{"formula": "orthorhombic AgAlPtRh", "sg": "Pmmm, #47", "xc": "LDA (VWN)", "density of states N(E) averaged over approximately EF ± 0.2 eV [states/eV per atom]": 0.786, "average vF [10⁵ m/s]": 3.466}